Calculated properties

HfZrGeN (space group P-6m2, hexagonal) by LAK -> formation energy per atom -1.13 eV atom⁻¹
Ag2CdGeTe4 (space group I-42m) by PET-OMAD-S+D3(BJ) (machine-learned potential) -> modulus of rigidity (Hill average) 15.27 GPa, Young's modulus E in the Hill approximation 41.58 GPa, elastic constant C11 62.12 GPa, elastic constant C12 44.10 GPa, elastic constant C13 43.83 GPa, elastic constant C33 62.97 GPa
CaPtPb₂O₆ (space group Cmmm, orthorhombic), +1.5% strain applied along the [100] axis by WC (remark: doubtful: the average over energy may be far from the value at the Fermi level itself, and can even change the other way) -> average DOS within approximately ±0.2 eV of the Fermi level 0.269 states/eV per atom
TiTaWPt (space group F-43m, cubic) by SCAN+rVV10 -> V/N 15.7 Å³ per atom
Li₂LaRhO₄ (space group P2/m, monoclinic) by WC -> hole effective mass (harmonic mean over directions) 3.558 m₀
Mg₂CuSn (space group F-43m, cubic) by PET-MAD-S 1.6 (machine-learned potential) -> V/N 18.9 Å³ per atom
CdSiF6 (space group R-3) by DFT (PBEsol) (remark: doubtful) -> hole effective mass (harmonic mean over directions) 2.735 m₀
LiHfPdGa (space group F-43m) by WC -> computed band gap 0.82 eV